Calculations on the nitrogen–hafnium complex (Nᵢ–Hf_Al) in wurtzite aluminum nitride (space group P6₃mc) (charge +1, spin 1/2, about C1 symmetry, nucleus: N with 4 Al at 1.86 to 1.90 Å, 3.68 Å from the atom with the most spin, mean of 2 alike) with DFT-HSE06 yield an isotropic ¹⁴N hfcc of 6.11 MHz, a nitrogen-14 anisotropic hyperfine parameter (A∥ − a)/2 of 1.63 MHz, a ¹⁴N quadrupole coupling constant e²qQ/h of -0.44 MHz, a quadrupole asymmetry parameter of 0.57, an atomic spin population (Voronoi partitioning) of 0.029 electrons and a net s-electron spin within the atom's projector augmented-wave sphere of 0.002 electrons.